| Crystal | Symmetry | System | Method | Remark | Result |
|---|---|---|---|---|---|
| (11-20)-oriented In2SrP2 surface | R-3m | 4.1 Å film | HSEsol | - | computed Eg^dir 1.652 eV |
| CaSn2 | R-3m | - | r2SCAN meta-GGA | - | mean density of states in a window of roughly ±0.4 eV centred on EF 0.191 states/eV per atom |
| Na4BeAlSi4O12Cl | I-4 | Ca substituting for Na, 1 in 8 | r2SCAN meta-GGA | - | computed largest energy gap near the Fermi level 5.165 eV; computed highest occupied to lowest unoccupied eigenvalue gap 0.000 eV |
| (010)-oriented Ni2CoMo3Si3 surface | Imm2 | 8.1 Å film | HSE06 hybrid DFT | - | computed Eg 0.00 eV |
| EuRbS2 | R-3m | - | r2SCAN meta-GGA | - | mean density of states in a window of roughly ±0.2 eV centred on EF 0.555 states/eV per atom; Fermi velocity averaged over the Fermi surface 1.429 10⁵ m/s; spin polarization near the Fermi level 99.99 %; maximum atom-resolved spin moment 6.100 μ_B |
| (11-20)-oriented PtZrGe surface | P6_3mc | 8.6 Å film | r2SCAN meta-GGA | - | electron work function 4.49 eV |
| InCuAu3 | P2_1/c | - | HSE06 hybrid DFT | doubtful: it includes the strain energy of another functional's geometry | E_f -0.14 eV per atom |
| MnMg5S6 | C2/m | - | HSE06 hybrid DFT | - | a-axis length 6.367 angstrom; b lattice parameter 11.03 angstrom; cell parameter along the c axis 6.367 angstrom; β (conventional cell) 109.5 ° |
| Ta2VRu5 | Pbam | (100) surface, 8.0 Å film | HSE06 hybrid DFT | doubtful: it includes the strain energy of another functional's geometry | surface energy 3.30 J/m2 |
| YRh2Bi2 | Pmmn | (010) surface, 4.7 Å film | rev-vdW-DF2 | doubtful: it includes the strain energy of another functional's geometry | surface energy 0.85 J/m2 |
| Ti6CoCu5 | C2/m | - | r2SCAN meta-GGA | doubtful; without LO-TO splitting | ω_max(Γ) 273 cm^-1 |
| (001)-oriented CoS2Cl2 surface | C2/m | 13.9 Å film | HISS | doubtful: a missing or small moment may come from starting with too little spin, or none | computed Eg 0.00 eV |
| AlTa5Si2 | I4/mcm | germanium atom occupying a silicon lattice site, 6.25% Ge | r2SCAN meta-GGA | - | a-axis length 6.602 angstrom; cell parameter along the c axis 11.91 angstrom; average distance from the dopant site to its 9 nearest neighbors 2.623 angstrom; relative change in volume per atom 0.188 % |
| Cr2Ti | Fd-3m | tantalum atom occupying a chromium lattice site, 1 in 16 | r2SCAN+rVV10 | - | mean density of states in a window of roughly ±0.4 eV centred on EF 0.657 states/eV per atom |
| Ca2SnTe3 | Immm | - | DFT (PBEsol) | - | GH 24.23 GPa; Young's modulus (Voigt–Reuss–Hill average) 61.07 GPa; VRH Poisson's ratio 0.260; aggregate compressional wave velocity VP 3.821 km s⁻¹; isotropic aggregate VS 2.175 km s⁻¹; Debye temperature derived from elastic moduli 228.1 K |
| Rb2Ag2HfS4 | C222 | Cs substituting for Rb, 1 in 8 | r2SCAN meta-GGA | - | a-axis length 6.100 angstrom; b lattice parameter 13.57 angstrom; cell parameter along the c axis 6.076 angstrom; average distance from the dopant site to its 18 nearest neighbors 3.934 angstrom; relative change in volume per atom 0.919 % |